[WC] IrCoNi2Si4 in Pm: DOS near EF (about ±0.2 eV) = 0.347 states/eV per atom
[PBE] TaAsO in P2_1/c: average volume per atom = 15.8 Å³ per atom